Crystal & Space group & System & Theory & Remark & Result \\
\hline
bixbyite In2O3 & Ia-3 & Sc on In's site, on the 24d site with 6 O neighbours at a mean 2.19 Å & DD-RSH-CAM & this charge state isn't settled & d$_{NN}$(Sc–O) at q = +2 2.07 Å; magnitude of the Sc displacement from its lattice site for defect charge +2 0.22 Å \\
MgZnO$_2$ & Pmc2$_1$ & $\mathrm{Sc_{Mg}}$ center, an ordered alloy & DFT-r2SCAN & - & d$_{NN}$(Sc–O) at q = +1 2.00 Å; magnitude of the Sc displacement from its lattice site for defect charge +1 0.04 Å \\
ZnInGaO$_4$ & R3m & $\mathrm{Sc_{In}}$ center & DFT-HSE06 & - & d$_{NN}$(Sc–O) at q = 0 2.13 Å; magnitude of the Sc displacement from its lattice site for defect charge 0 0.01 Å \\